DFT results

Zr2PtZn (space group P4/mmm) by r²SCAN → absorption cross section per particle volume (C_abs/V) for a small sphere immersed in water, 400 to 700 nm 19 μm²/μm³, absorption cross section per particle volume (C_abs/V) for a small sphere immersed in water, 700 to 1350 nm 5.2 μm²/μm³
TiCuSn (space group P63/mmc) by r²SCAN → absorption cross section per particle volume (C_abs/V) for a small sphere immersed in water, 400 to 700 nm 12 μm²/μm³, absorption cross section per particle volume (C_abs/V) for a small sphere immersed in water, 700 to 1350 nm 6.0 μm²/μm³
Co2CrGe (space group P4/mmm) by r²SCAN → absorption cross section per particle volume (C_abs/V) for a small sphere immersed in water, 400 to 700 nm 8.2 μm²/μm³, absorption cross section per particle volume (C_abs/V) for a small sphere immersed in water, 700 to 1350 nm 5.3 μm²/μm³
V2NiGa (space group Immm) by r²SCAN → absorption cross section per particle volume (C_abs/V) for a small sphere immersed in water, 400 to 700 nm 12 μm²/μm³, absorption cross section per particle volume (C_abs/V) for a small sphere immersed in water, 700 to 1350 nm 5.0 μm²/μm³
V3Co4Zn (space group P4/mmm) by r²SCAN → absorption cross section per particle volume (C_abs/V) for a small sphere immersed in water, 400 to 700 nm 7.8 μm²/μm³, absorption cross section per particle volume (C_abs/V) for a small sphere immersed in water, 700 to 1350 nm 2.8 μm²/μm³
HfTa2Fe3 (space group P4/mmm) by r²SCAN → absorption cross section per particle volume (C_abs/V) for a small sphere immersed in water, 400 to 700 nm 11 μm²/μm³, absorption cross section per particle volume (C_abs/V) for a small sphere immersed in water, 700 to 1350 nm 4.5 μm²/μm³
CaPt3Ga4 (space group P4/mmm) by r²SCAN → absorption cross section per particle volume (C_abs/V) for a small sphere immersed in water, 400 to 700 nm 29 μm²/μm³, absorption cross section per particle volume (C_abs/V) for a small sphere immersed in water, 700 to 1350 nm 2.5 μm²/μm³
MnPdZn2 (space group Fm-3m) by r²SCAN → absorption cross section per particle volume (C_abs/V) for a small sphere immersed in water, 400 to 700 nm 27 μm²/μm³, absorption cross section per particle volume (C_abs/V) for a small sphere immersed in water, 700 to 1350 nm 6.2 μm²/μm³
ScZrCu2Sn2 (space group P3m1) by r²SCAN → absorption cross section per particle volume (C_abs/V) for a small sphere immersed in water, 400 to 700 nm 12 μm²/μm³, absorption cross section per particle volume (C_abs/V) for a small sphere immersed in water, 700 to 1350 nm 3.8 μm²/μm³
Y3RuIn2 (space group Cmmm) by r²SCAN → absorption cross section per particle volume (C_abs/V) for a small sphere immersed in water, 400 to 700 nm 13 μm²/μm³, absorption cross section per particle volume (C_abs/V) for a small sphere immersed in water, 700 to 1350 nm 5.6 μm²/μm³
LaMg2Au4In (space group R-3m) by r²SCAN → absorption cross section per particle volume (C_abs/V) for a small sphere immersed in water, 400 to 700 nm 17 μm²/μm³, absorption cross section per particle volume (C_abs/V) for a small sphere immersed in water, 700 to 1350 nm 4.9 μm²/μm³
Hf4NiPd (space group P4/mcc) by r²SCAN → absorption cross section per particle volume (C_abs/V) for a small sphere immersed in water, 400 to 700 nm 18 μm²/μm³, absorption cross section per particle volume (C_abs/V) for a small sphere immersed in water, 700 to 1350 nm 3.8 μm²/μm³